We ran DFT-PBE on cubic RbTe2O6 (space group Fd-3m) and found that its density of states within about 0.4 eV of the Fermi level is 0.074 states/eV per atom.